DFT results

Task: estimate the PBEsol+SOC result for NiAlCl6 [No. 12] (+1.5% biaxial strain in the (100) plane).
Answer: magnetic moment 0.1 μB per atom

Task: estimate the optB88-vdW result for LaPtGaN [No. 129] (+2.4% uniaxial strain along [100]).
Answer: calculated band gap 0.0 eV

Task: estimate the GGA-PBEsol result for CdSc2O4 [No. 227] (at 4 GPa).
Answer: bulk modulus 171 GPa

Task: estimate the GGA-PBEsol result for KTi2F7 [No. 65].
Answer: volume 13 Å³ per atom

Task: estimate the r²SCAN+rVV10 result for TaSn3Se8 [No. 10].
Answer: formation energy -0.5 eV per atom

Q: What does HSE06 hybrid DFT give for Ag2Cu2CrTe4 [No. 12]?
A: The density of states within about 0.2 eV of the Fermi level is 0.288 states/eV per atom, the spin polarisation near the Fermi level is 13.97 % and the largest spin moment on one atom is 3.595 μB.

Q: What does HSE06+D3 give for CO2 [P42/mnm] (at 1.5 GPa) (remark: doubtful: two programs disagree under rVV10)?
A: The change in volume is -12.36 %.

Task: estimate the HSE06 hybrid DFT result for KAlTe2 [No. 84] (+3% biaxial strain in the (001) plane, other dimensions held).
Answer: calculated band gap 2.8 eV